First-principles data

- Li1 Mn1 P2 S6 (C2): r2SCAN+rVV10 shifted to the HSE06 gap refractive index at 589 nm (nearly perpendicular to the ab plane) 2.54, refractive index at 589 nm (along b) 3.06, refractive index at 589 nm (at 3° from a) 3.38